First-principles data

According to r²SCAN+rVV10, tetragonal Cd12Ca2Tl7Te9F17 (P-4m2, tetragonal) has an average volume per atom of 23.6 A^3/atom. At the r²SCAN+rVV10 level, tetragonal Sr4As2O (001) with a monoclinic HfZrO4 (001) [ferroelectric hafnia (100)] overlayer shows an ideal work of separation of 1.28 J m-2, a shortest nearest-neighbor distance across the interface of 2.50 Å and an interface dipole potential step ΔV of 1.54 eV. According to DFT-r2SCAN, trigonal Mo2Ti3Sc5B14C3 (P3m1, trigonal) has a formation energy of -0.83 eV per atom. According to vdW-DF-cx, trigonal scandium magnesium nitride (Sc2Mg2N) (P-3m1, trigonal) has a formation energy of -0.87 eV per atom. According to r²SCAN+rVV10, orthorhombic Si2CN4 (100) with a cubic RbBr (100) overlayer has an ideal work of separation of 0.370 J m-2, a shortest nearest-neighbor distance across the interface of 2.37 Å and an interface dipole potential step ΔV of -0.735 eV. According to r²SCAN+rVV10 with HSE06 band edges, the HfN (100)/ZrSe3 monolayer contact (remark: the sheet didn't stay whole; this method failed a lab check: a barrier's change between two contacts, against spectra) has a Schottky barrier Φ_n of 0.261 eV and a Schottky barrier Φ_p of 0.963 eV. According to r²SCAN+rVV10, I4/m Nb5Se4(110) on F-43m BeSe(110) (remark: this method failed a lab check: work of separation) has an ideal work of separation of 0.427 J m-2. According to r²SCAN+rVV10 with HSE06 band edges, the hexagonal La (0001)/cubic CaO (100) interface (remark: this method failed a lab check: a barrier's change between two metals on one substrate) has a Schottky barrier Φ_n of 1.00 eV and a Schottky barrier Φ_p of 4.31 eV. At the r²SCAN+rVV10 level, tetragonal HfO2 (100) with an orthorhombic YAlO3 (100) overlayer shows an ideal work of separation of 2.26 J m-2, a shortest nearest-neighbor distance across the interface of 2.13 Å and an interface dipole potential step ΔV of -0.577 eV. According to DFT-r2SCAN, tetragonal Fe-Co-Al compound Fe11Co7Al2 (P-4m2, tetragonal) has a bulk elastic modulus of 195 GPa. According to r²SCAN+rVV10 with HSE06 band edges, monoclinic LaNbO4 (010) on a cubic SiGe (110) substrate has a valence band step from SiGe to LaNbO4 of -4.38 eV and a conduction band step from SiGe to LaNbO4 of -0.126 eV. According to r²SCAN+rVV10, tetragonal PtS (110) with a monoclinic LuNbO4 (110) overlayer has an ideal work of separation of 0.909 J m-2, a shortest nearest-neighbor distance across the interface of 2.07 Å and an interface dipole potential step ΔV of -2.40 eV. According to DFT-r2SCAN, trigonal copper magnesium sulfide (Cu2Mg11S12) (P-3m1, trigonal) has a formation energy of -1.46 eV per atom. At the r²SCAN+rVV10 level, perovskite YScO3 (100) with a perovskite GdScO3 (100) overlayer shows an ideal work of separation of 3.28 J m-2, a shortest nearest-neighbor distance across the interface of 2.09 Å and an interface dipole potential step ΔV of 0.00112 eV. At the r²SCAN+rVV10 level, rhombohedral CsICl2 (01-12) with a rock-salt NaH (100) overlayer shows an ideal work of separation of 0.152 J m-2, a shortest nearest-neighbor distance across the interface of 2.87 Å and an interface dipole potential step ΔV of -0.370 eV. According to r²SCAN+rVV10, monoclinic TaON (11-1) with a monoclinic HfO2 (11-1) overlayer has an ideal work of separation of 2.98 J m-2, a shortest nearest-neighbor distance across the interface of 2.00 Å and an interface dipole potential step ΔV of -0.295 eV.